DFT results

Within r²SCAN+rVV10, FrCl$_4$F (space group C2/m) is found to have a Cl–Cl nearest-neighbor distance of 2.07 Å, a shortest Cl–F distance of 2.21 Å and a shortest Fr–F distance of 2.97 Å.
LaAsSe (space group I4/mmm) was studied in r²SCAN+rVV10, where its reflectivity for light of wavelength 450 nm equals 27 %, its reflectivity for light of wavelength 550 nm equals 27 %, its reflectivity for light of wavelength 633 nm equals 49 % and its reflectivity for light of wavelength 650 nm equals 51 %.
Within r2SCAN meta-GGA, TlIn$_2$NpO$_8$ (space group Cmmm) is found to have a valence-band separation E$_{v1}$ − E$_{v2}$ of 0.07 eV.
Within r2SCAN meta-GGA, Sc$_3$AsP$_2$ (space group Pnma) is found to have a hyperbolic bandwidth of 0.00 eV and an average interband ε₂ between 800 and 2500 nm of 7.8.
Within r²SCAN+rVV10, C$_7$H$_8$CuIN$_2$O (space group P$\bar{1}$) is found to have a B$_0$ of 13 GPa.
Within r2SCAN meta-GGA, Ti$_3$PdAl$_2$ (space group Cmmm) is found to have a B$_0$ of 129 GPa.
Pt2Zn3 (space group C2/m) was studied in r2SCAN meta-GGA, where its formation energy from the elements equals -0.50 eV atom⁻¹.
NiRuSi (space group Pnma) was studied in r2SCAN meta-GGA, where its density of states at the Fermi level equals 0.66 per eV per atom.